Computed values

crystal & system & method & remark & a$_{iso}$(²⁷Al) [MHz] & b(²⁷Al) = (A$_{∥}$ − A$_{iso}$)/2 [MHz] \\
\hline
AlN & $\mathrm{O_{N}}$–$\mathrm{V_{N}}$ pair, charge -1, spin 1/2, about Cs symmetry, nucleus: Al with 2 N at 2.01 to 2.02 Å and 1 Al at 2.61 Å, with the most spin & r2SCAN on HSE06 geometries & the isotropic part lacks core polarization & 39.2 & 17.6 \\
θ-Al$_{2}$O$_{3}$ & $\mathrm{V_{Al}}$–$\mathrm{V_{O}}$ pair, charge +2, spin 3/2, on the Al site with 4 O at a mean 1.77 Å and the O site with 3 Al at a mean 1.83 Å, about Cs symmetry, nucleus: Al with 6 O at 1.85 to 2.02 Å, 1.91 Å from the atom with the most spin, mean of 2 alike & PBEsol on HSE06 geometries & the ground state is unsure; the isotropic part lacks core polarization & -7.92 & 0.40 \\